{"formula": "hexagonal CaIn2 intermetallic", "sg": "P63/mmc", "case": "(11-20) face, 9.7 Å film", "xc": "LDA", "remark": "doubtful", "D(E) averaged from about 0.2 eV below to about 0.2 eV above EF [states/eV per atom]": 0.592}
{"formula": "FeB-type TiSi (100) surface", "case": "9.7 Å film", "xc": "PBEsol", "nearest-neighbor distance averaged over all atoms [Å]": 2.442, "separation of the film's two opposite outermost atomic planes [Å]": 8.069, "min. internuclear distance [Å]": 2.367}
{"formula": "monoclinic ordered GaP0.5As0.5", "sg": "Cm", "case": "point defect V_P^{0} (site 1 of 2), 32-atom cell, from the pure elements", "xc": "r²SCAN+D3(BJ)-ATM+SOC", "remark": "doubtful: it includes the strain energy of another functional's geometry", "formation enthalpy [eV]": 3.93}
{"formula": "monoclinic nickel chromium oxide (NiCrO4)", "sg": "C2/m", "case": "sheet, 2 layers", "xc": "PBE+D3(BJ)", "nearest-neighbor distance averaged over all atoms [Å]": 1.898, "thickness t measured between outermost atomic centres [Å]": 6.421, "mean interlayer d-spacing [Å]": 4.514}
{"formula": "hexagonal WRh3 intermetallic", "sg": "P63/mmc", "case": "(0001) face, 6.5 Å film", "xc": "PBEsol", "D(E) averaged from about 0.2 eV below to about 0.2 eV above EF [states/eV per atom]": 1.371}
{"formula": "orthorhombic tantalum tungsten molybdenum phosphide (TaWMo2P4)", "sg": "Amm2", "xc": "r2SCAN", "unit-cell parameter a [Å]": 3.247, "b [Å]": 6.434, "c-axis lattice parameter [Å]": 11.32}
{"formula": "2H-MoSSe", "sg": "P63mc", "case": "point defect I_Se, under +1.5% of biaxial strain in the (0001) plane, 12.5% I", "xc": "PBE+D3(BJ)", "unit-cell parameter a [Å]": 3.260, "c-axis lattice parameter [Å]": 12.42, "average nearest-neighbor distance at the 3-coordinate dopant site [Å]": 2.779, "change in cell volume per atom [%]": 0.958}
{"formula": "tetragonal ordered Hf0.5Zr0.5SiO4", "sg": "I-4m2", "xc": "TPSS", "remark": "doubtful: it includes the strain energy of another functional's geometry", "E_form [eV atom⁻¹]": -3.25}